Simulation summary

compound; symmetry; theory; compression modulus [GPa]
tetragonal Cu2GaBSe4; I-4; DFT (r2SCAN); 81
orthorhombic Mn5Co6Si; Immm; DFT (r2SCAN); 215
cubic Cs2KMoF6; Fm-3m; r2SCAN+U; 38
orthorhombic MgCd2Se2S; Cmc2_1; DFT (r2SCAN); 54
orthorhombic ordered Mg0.4Zn0.6Se0.2S0.8; Cmc2_1; DFT (r2SCAN); 68
rhombohedral Cd3In2Se6; R3; r2SCAN+rVV10; 34
tetragonal YTaGe; P4/nmm; DFT (PBEsol); 115
tetragonal Ba2Te3; I4_1md; DFT (r2SCAN); 27
cubic MoZn6; Fm-3m; DFT (r2SCAN); 109
monoclinic RbNaMg3O4; Cm; DFT (r2SCAN); 84
tetragonal EuGd2Se4; I-42d; DFT (r2SCAN); 60
rhombohedral ordered Mg0.5Cd0.5Br2; R-3m; r2SCAN+rVV10; 21
O3-type KCrO2; -; r2SCAN+U; 129
monoclinic Ni2ZnB; C2/m; DFT (r2SCAN); 193
triclinic Cu2Mg(PO4)2; P1; r2SCAN+U+rVV10; 100
hexagonal SrZn5; P6/mmm; DFT (r2SCAN); 65
cubic ordered Sr0.75Ca0.25O; Pm-3m; r2SCAN+rVV10; 101
orthorhombic Sc3Ni4Ge4; Immm; r2SCAN+rVV10; 144
cubic Nb3W; Fm-3m; DFT (r2SCAN); 208
Pa5Zn; C2/m; DFT (r2SCAN); 101
inverse perovskite Ba3PbO; -; r2SCAN+rVV10; 41
orthorhombic MgTi4N5; Immm; DFT (r2SCAN); 268
orthorhombic CdAlBiTe; Pca2_1; DFT (r2SCAN); 41
rhombohedral Ba2PdCu; R3m; r2SCAN+rVV10; 20